DFT results

| compound | space group | functional | result |
|---|---|---|---|
| NbTa$_{2}$TiO$_{8}$ | #71 | PBEsol | density ρ 7.654 g/cm^3; average nearest-neighbor distance 2.009 Å; unit cell dimension a 5.883 Å; b-axis length 6.782 Å; unit cell dimension c 6.858 Å; ⟨d$_{NN}$⟩ (Ta site, 6-fold coordination) 2.026 Å |
| InAsO4 | P3121 | PBEsol | density ρ 4.661 g/cm^3; average nearest-neighbor distance 1.768 Å; unit cell dimension a 5.073 Å; unit cell dimension c 12.17 Å; ⟨d$_{NN}$⟩ (In site, 4-fold coordination) 2.057 Å |
| Ta2Ir | I4/mcm | PBE | density ρ 17.41 g/cm^3; average nearest-neighbor distance 2.697 Å; unit cell dimension a 6.334 Å; unit cell dimension c 5.268 Å; ⟨d$_{NN}$⟩ (Ir site, 10-fold coordination) 2.710 Å |
| P2TeO8 | Pnnm | PBE | density ρ 3.711 g/cm^3; average nearest-neighbor distance 1.585 Å; unit cell dimension a 7.036 Å; b-axis length 7.756 Å; unit cell dimension c 5.208 Å; ⟨d$_{NN}$⟩ (Te site, 6-fold coordination) 1.959 Å |